Computed values

crystal, symmetry, case, theory, remark, nuclear quadrupole coupling constant CQ of ⁴⁷Ti [MHz]
rutile titanium dioxide, "P42/mnm, no. 136", "substitutional W impurity at the Ti site (WTi), charge 0, spin 1, about Cs symmetry, nucleus: Ti with 6 O at 1.99 to 2.06 Å, with the most spin", r²SCAN on HSE06 geometries, not checked against measurements, 12.3
β-gallium(III) oxide, "C2/m, no. 12", "O–Ti complex (O_i–Ti_Ga), charge 0, spin 1/2, on the Ga site with 6 O at a mean 2.00 Å, about C1 symmetry, nucleus: Ti with 7 O at 1.92 to 2.22 Å, part of the defect, 1.93 Å from the atom with the most spin", DD-PBE0 on HSE06 geometries, not checked against measurements; this charge is never the stable one, 26.9
wurtzite AlN, P63mc, "Si on Al's site next to Ti on Al's site, charge -1, spin 3/2, about C1 symmetry, nucleus: Ti with 4 N at 2.07 to 2.24 Å, part of the defect and with the most spin", r²SCAN on HSE06 geometries, not checked against measurements, 25.4